Formula	Symmetry	Case	Theory	Lowest zone-center optical phonon frequency (negative if imaginary) [cm^-1]
In2Ga2SeTe3	Fmm2	+1.2% biaxial strain in the (001) plane	PET-OMAD-S (machine-learned potential)	-28.00